Simulation summary

r2SCAN on HSE06 geometries run on m-zirconia, complex of magnesium on the zirconium site and chlorine on the oxygen site (Mg(Zr)–Cl(O)), charge -2, spin 1/2, on the O site with 3 Zr at a mean 2.09 Å, about C1 symmetry, nucleus: Zr with 7 O at 2.04 to 2.30 Å, 5.63 Å from the atom with the most spin (remark: hardly checked against measurements for such a metal; the orbital term is left out, and may be large; the isotropic part lacks core polarization; in a test radical the isotropic part was over 25% off the all-electron value) finished: ⁹¹Zr dipolar hyperfine term T (A∥ = a_iso + 2T) = 0.43 MHz